{"formula": "Al3 Rh2 Sr2", "sg": "C2/m", "xc": "r²SCAN", "elastic constant C46 [GPa]": 4.5}
{"formula": "As1 Ge1 Mn1 O1", "sg": "P4/nmm", "xc": "r2SCAN+rVV10", "remark": "elastically unstable", "elastic constant C11 [GPa]": 57.2, "elastic constant C12 [GPa]": 83.4, "elastic constant C13 [GPa]": 12.3, "elastic constant C33 [GPa]": 44.6, "elastic constant C44 [GPa]": 13.4, "elastic constant C66 [GPa]": 75.5}
{"formula": "C4H14Br2N2", "sg": "P21/c", "xc": "r2SCAN+rVV10", "elastic constant C46 [GPa]": -2.4}
{"formula": "Al2 Ba3 Bi4", "sg": "C2/c", "xc": "r2SCAN+rVV10", "elastic constant C11 [GPa]": 58.3, "elastic constant C12 [GPa]": 16.1, "elastic constant C13 [GPa]": 22.5, "elastic constant C22 [GPa]": 75.5, "elastic constant C23 [GPa]": 15.2, "elastic constant C33 [GPa]": 49.0}
{"formula": "Bi2 Cr1 O6 Zn1", "sg": "P1", "xc": "r2SCAN+U", "elastic constant C24 [GPa]": -14.0, "elastic constant C25 [GPa]": -0.7, "elastic constant C26 [GPa]": -22.2, "elastic constant C34 [GPa]": -31.6, "elastic constant C35 [GPa]": -7.2, "elastic constant C36 [GPa]": -2.7}
{"formula": "pseudo-hollandite TlCr5Se8", "xc": "r²SCAN", "elastic constant C46 [GPa]": 8.4}
{"formula": "Bi2MnS4", "sg": "C2/m", "xc": "r²SCAN", "elastic constant C44 [GPa]": 1.7, "elastic constant C55 [GPa]": 25.0, "elastic constant C66 [GPa]": 32.3, "elastic constant C15 [GPa]": -2.6, "elastic constant C25 [GPa]": 1.6, "elastic constant C35 [GPa]": 0.4}
{"formula": "C12H11NO3", "sg": "P-1", "xc": "r2SCAN+rVV10", "elastic constant C44 [GPa]": 10.6, "elastic constant C55 [GPa]": 4.8, "elastic constant C66 [GPa]": 5.1, "elastic constant C14 [GPa]": -1.7, "elastic constant C15 [GPa]": 0.9, "elastic constant C16 [GPa]": -0.9}